First-principles data

TaO2 (100)/AlSb (111)A, lattice match 2 by r2SCAN+rVV10 with HSE06 band edges (remark: this method failed a lab check: a barrier's change between two metals on one substrate) -> Schottky barrier height for electrons 0.973 eV, Schottky barrier height for holes 0.581 eV
ScB2 (0001)/hexagonal CdS (0001)A by r2SCAN+rVV10 with HSE06 band edges (remark: this method failed a lab check: a barrier's change between two metals on one substrate) -> Schottky barrier height for electrons -0.00333 eV, Schottky barrier height for holes 2.19 eV
Hf (0001) on a KMgF3 (110) substrate by r2SCAN+rVV10 with HSE06 band edges -> Schottky barrier height for electrons 2.65 eV
Ti3AlN (100)/BP (100) by r2SCAN+rVV10 with HSE06 band edges (remark: this method failed a lab check: a barrier's change between two metals on one substrate) -> Schottky barrier height for electrons 0.987 eV, Schottky barrier height for holes 0.963 eV
CoGa (110)/NaCl (100) by r2SCAN+rVV10 with HSE06 band edges (remark: this method failed a lab check: a barrier's change between two metals on one substrate) -> Schottky barrier height for electrons 2.86 eV, Schottky barrier height for holes 3.83 eV
Fm-3m TiN(100) on Pmc21 AlGaN2(010) [wurtzite (10-10)] by r2SCAN+rVV10 with HSE06 band edges (remark: this method failed a lab check: a barrier's change between two metals on one substrate) -> Schottky barrier height for electrons 1.82 eV, Schottky barrier height for holes 2.57 eV
Ti (0001)/Cu3AsS4 (110) by r2SCAN+rVV10 with HSE06 band edges (remark: this method failed a lab check: a barrier's change between two metals on one substrate) -> Schottky barrier height for electrons 0.468 eV, Schottky barrier height for holes 0.502 eV
MoN on top of ZnS (110) by r2SCAN with HSE06 band edges (remark: this method failed a lab check: a barrier's change between two contacts on one III–V crystal; this method failed a lab check: a barrier's change between two nitrides or other such compounds on Si or Ge) -> Schottky barrier height for electrons 1.36 eV, Schottky barrier height for holes 2.00 eV
Ti on top of CdSe (10-10) by r2SCAN with HSE06 band edges (remark: this method failed a lab check: a barrier's change between two contacts on one III–V crystal; this method failed a lab check: a barrier's change between two nitrides or other such compounds on Si or Ge) -> Schottky barrier height for electrons -0.280 eV, Schottky barrier height for holes 1.70 eV
Au (111)/ThO2 (111) by r2SCAN+rVV10 with HSE06 band edges (remark: this method failed a lab check: a barrier's change between two metals on one substrate) -> Schottky barrier height for electrons 3.17 eV, Schottky barrier height for holes 2.86 eV
MgAg (110)/hexagonal GaN (11-20) by r2SCAN+rVV10 with HSE06 band edges (remark: this method failed a lab check: a barrier's change between two metals on one substrate) -> Schottky barrier height for electrons 1.64 eV, Schottky barrier height for holes 1.56 eV
Al (100)/CaS (100) by r2SCAN+rVV10 with HSE06 band edges (remark: this method failed a lab check: a barrier's change between two metals on one substrate) -> Schottky barrier height for electrons 0.699 eV, Schottky barrier height for holes 2.70 eV
amorphous Hf0.6Nd0.4O1.1N0.47 on 4H-SiC by r2SCAN with hybrid band edges (remark: a learned potential made the glass; this method failed a lab check: barrier for electrons; 4f levels left out) -> conduction band offset (CBO, Hf0.6Nd0.4O1.1N0.47 relative to 4H-SiC) -0.147 eV
Ti3Se4 (11-20)/hexagonal CdSe (10-10) by r2SCAN+rVV10 with HSE06 band edges (remark: this method failed a lab check: a barrier's change between two metals on one substrate) -> Schottky barrier height for electrons -0.0699 eV, Schottky barrier height for holes 1.53 eV
NbS2 contact to 1L WS2 by r2SCAN+rVV10 with HSE06 band edges (remark: this method failed a lab check: a barrier's change between two contacts, against spectra) -> Schottky barrier height for electrons 1.97 eV, Schottky barrier height for holes 0.0948 eV
Cmce Ga(111) on P-1 In4Sn3O12(100) by r2SCAN+rVV10 with HSE06 band edges (remark: this method failed a lab check: a barrier's change between two metals on one substrate) -> Schottky barrier height for electrons -0.604 eV, Schottky barrier height for holes 3.38 eV